With B2GP-PLYP-D3(BJ)//ωB97X-D3(BJ), we obtain for the gas-phase ion-pair formation e⁻ + Pt(CO)3(PH3) → Pt(CO)3⁻ + PH3⁺ + e⁻ (remark: not checked against measurements) a 0 K thermochemical limit for the reaction of 9.18 eV.
Calculations on dissociative attachment (e + AuO → Au⁻ + O, gas phase) with ωB97M-V//ωB97X-D3(BJ) (remark: not checked against measurements; unsure, as CCSD(T) disagrees; includes a large, rough spin-orbit shift) yield a 0 K thermochemical limit for the reaction of 0.29 eV.
Calculations on the complex formed by an As-for-Si substitution and a Zr-for-Si substitution (As_Si–Zr_Si) in quartz (silica) (space group P3_221) (charge +1, atom: As with 4 O at 1.66 to 1.69 Å, part of the defect) with r²SCAN ΔSCF (remark: such values missed their lab check) yield an As 3d core-level binding energy shift relative to substitutional As on the Si site in charge state +1 of -0.38 eV, an initial-state contribution to the As 3d core-level shift relative to substitutional As on the Si site in charge state +1 of -0.36 eV and an As 3d XPS shift due to final-state effects (referenced to arsenic substituting for silicon in the +1 charge state) of -0.02 eV.
With ωB97M-V//ωB97X-D3(BJ), we obtain for H⁻ formation from gaseous HCOCl by electron-induced ion-pair dissociation, leaving ClCO⁺ (remark: not checked against measurements) a 0 K thermochemical limit for the reaction of 11.40 eV.
Calculations on an In atom (with a share of the trapped electrons; neighbours O at 2.12, 2.15, 2.27 and 2.39 Å; nearest metal In at 2.96 Å; 1.67 Å from the defect) at an O vacancy (charge 0; the missing O was bonded to 2 In and 1 Ga; nearest metals In at 1.7 Å, In at 1.9 Å, Ga at 2.3 Å, In at 3.3 Å and In at 3.7 Å) in amorphous InGaZnO_x (In/Ga/Zn molar ratio 3/1/2) with LAK on r²SCAN geometries (remark: such values missed their lab check, which had only other elements; a learned potential made the glass; it may ionize in a larger cell) yield a ¹¹⁵In C_Q of 270 MHz and an EFG tensor asymmetry of 0.36.
With r²SCAN+rVV10, we obtain for the reconstructed clean β-Ga2O3(010) surface after replacement of 5.1 O atoms per nm² with 2 Br each (cell area 1.37 nm²) (remark: a rebuilt layer, which a real surface needn't reach; from a provisional projection) an average Br–Ga ICOHP of added Br bonded to 1 Ga of -6.62 eV and a mean Br-Ga bond order (ICOBI) for added Br bonded to 1 Ga of 0.94.
With r²SCAN with semicore states, we obtain for a Ga atom (bonded to 5 O at 1.83 to 2.23 Å) in amorphous InGaZnO4 (cooled at 3 K/ps) (defect-free, quenched sample 7) (remark: such values missed their lab check; a learned potential made the glass) a ⁷¹Ga quadrupolar coupling constant C_Q of -25.0 MHz.
Calculations on the reaction O(surface) + F2(g) → 2 F(surface) + 1/2 O2(g) on reconstructed fluorinated wurtzite ZnO(10-10) surface bearing F, after replacement of 0.7 O atoms per nm² with 2 F each (cell area 1.34 nm²) with rev-vdW-DF2//r²SCAN+rVV10 (remark: not checked against measurements; a rebuilt layer, which a real surface needn't reach) yield an average ΔE of reaction over the coverage range from zero to the present coverage of -4.22 eV.
Calculations on the gas-phase dissociative ionization e⁻ + SiCpH3 → SiH3 + Cp⁺ + 2 e⁻ with r²SCAN-D4//ωB97X-D3(BJ) (remark: not checked against measurements) yield a 0 K thermochemical limit for the reaction of 10.91 eV.
With HSE06 on r²SCAN+rVV10 geometries, we obtain for wurtzite-type AlN with beryllium substituted on 16.7% and hafnium on 16.7% of the cation sites (stress-free, Al32Be8Hf8N48 SQS supercell, one configuration) (remark: this method missed its lab check) a calculated band gap (counting any defect levels) of 3.68 eV.
With detailed balance with unit sticking on r²SCAN+rVV10//rev-vdW-DF2, we obtain for Ni/Si-terminated NiSi(111) with adsorbed HCHO (remark: the same calculation in rev-vdW-DF2 missed its lab check on binding energies) a log₁₀ of the desorption rate coefficient in s⁻¹ at 200 °C of -8.5, a log₁₀ of the desorption rate coefficient in s⁻¹ at 300 °C of -4.0 and a log₁₀ of the desorption rate coefficient in s⁻¹ at 400 °C of -0.9.
With BEEF-vdW on rescaled rev-vdW-DF2 geometries, we obtain for W in place of one Ir atom 0.6 Å below the Si-terminated IrSi(011) surface (axes b < a < c) (remark: the same calculation in rev-vdW-DF2 missed its lab check on pure metals) an energy to replace one iridium atom with tungsten using the elemental solids as reservoirs of 2.18 eV and a ΔE_seg (this site minus the equivalent site at 3.5 Å depth) of 0.44 eV.
With r²SCAN+rVV10, we obtain for an m-ZrO2 (001) slab in vacuum (P21/c, 6 cation layers) (O → 2 Cl substitution, 1 per 27 Å² on each side) (remark: not checked against measurements; the k-mesh can miss a band edge) an average bulk-based EA of the two surfaces of 4.25 eV.
Calculations on the reaction AlMe2(OiPr) → AlMe(OiPr)* + Me* (AlMe2(OiPr) = isopropoxodimethylaluminium) at a full inhibitor layer of acetylacetone (enol) (bound by Hacac → C5H7O2* + ½ H2; 2.5 per nm²), less one molecule per cell, on bare ruthenium(0001) (at a gas pressure of 10 Pa, in a 1.57 nm² simulation cell) with transition-state theory on r²SCAN+rVV10 (remark: not checked against measurements; other bonds change too; with estimated vibrations) yield a log₁₀ of the net reaction rate per surface site (s⁻¹) at 150 °C, side reactions ignored of 4.4, a log₁₀ of the net reaction rate per surface site (s⁻¹) at 250 °C, side reactions ignored of 4.3 and a log₁₀ of the net reaction rate per surface site (s⁻¹) at 350 °C, side reactions ignored of 4.3.
With ωB97M-V//r²SCAN+rVV10, we obtain for NO adsorbed on a bare Si0.5Ge0.5(100) slab, p(2×2), dimers buckled (coverage 0.82 per nm², reacted: split into N (on Ge and Si) and O (on Ge and Si), 1 N-O bond opened) (remark: the same calculation in r2SCAN+rVV10 missed its lab check; one random arrangement of the alloy; other products may be lower) an energy change on reactive adsorption of the gas-phase molecule (negative if exothermic) of -4.31 eV.
With LDA, we obtain for layered perovskite Sr3Ti2O7 (Ruddlesden-Popper type) with Sn occupying 2 of the Ti sites in every 2 formula units (lowest arrangement found, stress-free, space group P21/m, the ideal Ruddlesden-Popper cell's axes a ≤ b) (remark: the same calculation in r2SCAN+rVV10 missed its lab check) a frequency of the a-polarised soft phonon of 117 cm-1, a polar soft-mode frequency ωSM along b of 117 cm-1, a soft TO mode frequency for E ∥ c of 146 cm-1, a fractional soft-mode contribution to ε_ion along a of 0.34, a fractional soft-mode contribution to ε_ion along b of 0.34 and a Δε_soft/ε_ion along c of 0.10.
With r²SCAN on r²SCAN+rVV10 geometries, we obtain for a C atom (in CH3; bonded to 3 H, and to 2 Ru and Al of the surface) of reacted SiMe3(OMe) (split into C3H9OSi (on Al and Ru) and CH3 (on Al and Ru)) on bare RuAl(110) (coverage 1.00 per nm²) (remark: other products may be lower) a Bader charge on C in the ground state of -0.61 e, a Bader charge on C in the core-hole state, including the charge of the hole of -1.28 e and a Bader electron gain ΔN of the adsorbate in response to core ionization (overestimates the transferred charge) of 0.63.
With r²SCAN+rVV10, we obtain for a Sn atom (bonded to 4 N) of intact adsorbed Sn(NMe2)4 on bare Si(100), with buckled dimers (p(2×2)) (coverage 0.85 per nm²) (remark: at best metastable, as a reacted form is lower) a shortest Sn–N bond of 2.04 Å, a longest Sn–N bond of 2.29 Å and a height relative to the topmost heavy atom of the surface before adsorption of 2.6 Å.
With RPBE-D3//r²SCAN+rVV10, we obtain for SiMe3(NMe2) adsorbed on chlorinated monoclinic HfO2(-111), with 2.3 terminal Cl and 6.9 bridging Cl per nm² (adsorbed as the whole molecule, 0.76 per square nanometre) (remark: not checked against measurements) an E_slab+ads − E_slab − E_ads,free of -0.51 eV.
Calculations on single-atom Mo on a free-standing graphene monolayer with a 4-atom vacancy (central C + 3 first neighbours) with HSE06+rVV10 on r²SCAN+rVV10 geometries (remark: the same calculation in r2SCAN+rVV10 missed its lab check) yield an E_ads at the most favorable site, referenced to the isolated atom, positive for binding of 5.03 eV and a most favourable site energy, adatom on the perfect sheet taken as zero of -4.76 eV.
Calculations on the reaction O-H* + Ru(EtCp)2 → O-Ru(EtCp)* + EtCpH (Ru(EtCp)2 = bis(ethylcyclopentadienyl)ruthenium) on amorphous Al2O3 film surface with an areal OH density of 7.2/nm² (supercell area of 1.11 nm²) with r²SCAN+rVV10 (remark: one patch of a glass that a learned potential made; the slab has a lower form) yield a bond distance of the new Ru-O bond in the final state of 2.06 Å.
Calculations on cubic zinc-blende AlN with 8.33% of the cations substituted by Zn and 8.33% by Zr (stress-free, Al40Zn4Zr4N48 SQS supercell, one configuration) with r²SCAN+rVV10 (remark: not checked against measurements) yield a unit-cell parameter a of 4.434 Å.
Calculations on a substrate-free Hf0.5Zr0.5O2 film with a thickness of 5 cation layers, cut parallel to the (111) plane of the polar Pca21 crystal (Ps along c, interleaved Hf and Zr atomic layers, H⁺(ads) on the negative surface and OH⁻(ads) on the positive, 2 each per 45 Å² cell) with r²SCAN+rVV10 (remark: not checked against measurements; it may have no barrier to the lower form; only metastable) yield a layer-averaged cation Bader charge (cation layer 1, numbered from the positive face of the polarisation) of 2.64 e, a layer-averaged cation Bader charge (cation layer 2, numbered from the positive face of the polarisation) of 2.67 e, a layer-averaged cation Bader charge (cation layer 3, numbered from the positive face of the polarisation) of 2.67 e, a layer-averaged cation Bader charge (cation layer 4, numbered from the positive face of the polarisation) of 2.67 e and a layer-averaged cation Bader charge (cation layer 5, numbered from the positive face of the polarisation) of 2.64 e.
Calculations on Pd solute at the Σ13 (510)/[001] symmetrical tilt grain boundary of bcc Mo (replacing molybdenum 2.2 Å from the grain-boundary plane, one solute atom for every 0.76 nm²) with r²SCAN (remark: this method missed its lab check) yield a ΔE_seg (bulk Mo substitutional reference, negative = exothermic segregation) of -0.74 eV.
Calculations on an In atom (neighbours O at 2.08, 2.11, 2.11, 2.11 and 2.35 Å; nearest metal Ga at 3.17 Å; 2.85 Å from the defect) at an O vacancy holding two H (charge +1; as two H on metals; the missing O was bonded to 1 In and 3 Ga; nearest metals Ga at 2.1 Å, Ga at 2.3 Å, In at 2.3 Å, Ga at 2.9 Å and In at 3.6 Å) in amorphous indium-gallium oxide (1:5 In:Ga) with r²SCAN (remark: a learned potential made the glass; the structure isn't a minimum in HSE06; this form is never the stable one in HSE06) yield a l = 0 component of the spin population in the atom's PAW augmentation sphere of -0.002 electrons, a p spin population ρp inside the atom's PAW sphere of -0.002 electrons and a d component of the site-projected spin magnetisation (PAW sphere) of -0.001 electrons.
With detailed balance with unit sticking on optB88-vdW//rev-vdW-DF2, we obtain for Si/Ti-terminated Ti5Si3(0001) with adsorbed TiF4 (remark: the same calculation in rev-vdW-DF2 missed its lab check on binding energies; the program warned about an electronic state) a log₁₀ of the desorption rate coefficient in s⁻¹ at 200 °C of -9.3, a log₁₀ of the desorption rate coefficient in s⁻¹ at 300 °C of -4.8 and a log₁₀ of the desorption rate coefficient in s⁻¹ at 400 °C of -1.6.
With binary-encounter-Bethe (BEB) theory on Hartree-Fock orbitals with an ωB97M-V threshold, we obtain for gaseous TaOCl2 (name: dichlorooxotantalum) (remark: not checked against measurements; Hartree-Fock's electronic state may differ from DFT's) a total electron-impact ionization cross section at 10 eV of 0.0665 Å², a total electron-impact ionization cross section at 12 eV of 0.231 Å², a total electron-impact ionization cross section at 15 eV of 0.997 Å², a total electron-impact ionization cross section at 20 eV of 3.67 Å², a total electron-impact ionization cross section at 30 eV of 7.21 Å² and a total electron-impact ionization cross section at 50 eV of 10.2 Å².
Calculations on near-interface regular Hf–O bond, a-HfO2 on a-In2O3 (2.0 Å into the amorphous HfO2 from interface 1, total charge 0, reaction: Hf-O + H2 → Hf-H + H-O) with r²SCAN (remark: one path at one site in one model; may include a change elsewhere in the stack; only H's modes are counted; not checked against measurements) yield a ΔZPE of the forward barrier for H of -0.062 eV, a forward-barrier shift from zero-point motion with deuterium of -0.044 eV, a ZPVE correction to the reverse reaction barrier with H of -0.114 eV, a ΔE_ZPE,rev (D) of -0.080 eV, a change in reaction energy due to zero-point energy, for hydrogen of 0.052 eV and a reaction-energy shift from zero-point motion for ²H of 0.036 eV.
With rev-vdW-DF2, we obtain for CH3I adsorbed on Mo/N-terminated β-Mo2N(001) a closest I(ads)–Mo(surf) contact of 2.88 Å, a d_C–H of the adsorbed species of 1.09 Å and a d_C–I of the adsorbed species of 2.30 Å.
With HSE, we obtain for a Pd-for-In substitution (Pd_In) in c-indium oxide (In position of site symmetry S6, defect charge +1) an on-site IFC of Pd (softest axis) of 31.6 eV/Å², an intermediate principal value of the onsite force-constant tensor Φii of the palladium atom of 37.6 eV/Å² and a maximum principal value of the onsite force-constant tensor Φii of the palladium atom of 37.6 eV/Å².
With HSE, we obtain for an O vacancy with 2 N replacing 2 neighboring O near the a-SiO2/a-InGaZnO4 interface (model 2) (1.3 Å deep in a-InGaZnO4, measured from interface 2) (remark: one site in one model; the defect moves or rebonds away from this site) a net magnetic moment (spin only) in charge state +3 of 1 μB and a maximum Hirshfeld spin moment on a single atom (N), charge state +3 of 0.46 μB.
Calculations on the reaction Mo((CH3)3CN)2* → Mo((CH3)3CN)* + (CH3)3CN* on Si-terminated hexagonal MoSi2(10-11) with rev-vdW-DF2 (remark: this method missed its lab check) yield an activation barrier relative to the adsorbed reactant of 0.63 eV.